Calculated properties

Task: estimate the DFT (r2SCAN) result for the B interstitial at the coincidence interface between tetragonal MoSi$_2$(110) and N-terminated TaN(0001) (WC structure) (solute coverage 1 atom per 0.71 nm², 4:9 coincidence cell, 0.1° rotation, TaN strained 2.8% and 2.5%) (remark: not checked against measurements; an idealized interface, with no sites tried inside the TaN; the host has moments that may be an artifact; the fracture surfaces are metastable).
Answer: free-surface segregation energy from an interstitial site in bulk MoSi2 (negative if bound) (solute on the MoSi2 fracture surface) -2.20 eV